Simulation summary

Task: estimate the rev-vdW-DF2 result for Ir(100) with one Ir atom 1.8 Å below the surface replaced by Mn (remark: the real surface reconstructs, unlike this one).
Answer: perpendicular height of manganese measured from the outermost atoms of the clean surface -1.82 Å, distance of Mn from the ideal lattice position 0.00 Å, shortest Mn–Ir distance 2.59 Å, net Bader charge of Mn 0.81 e, change in the slab's magnetic moment 1.9 μB and maximum displacement of the host atoms 0.06 Å